We ran r²SCAN on CsTaO₃ (P4mm) and found that its density is 6.65 g/cm^3 and its cohesive energy of the solid is 6.23 eV atom⁻¹. When NiCoF₆ (R3̄) is calculated with r²SCAN+U, the energy above the convex hull of competing phases is 28 meV/atom. When Cs₂BiInBr₆ (I4/m) is calculated with r²SCAN, the magnetic moment is 0.00 μB/atom. When SrSO3 (R3m) is calculated with r²SCAN+rVV10, the enthalpy of formation is -2.27 eV atom⁻¹. Experimentally, SrSO3 (phase not stated) has a formation enthalpy of -1177 kJ/mol (298 K).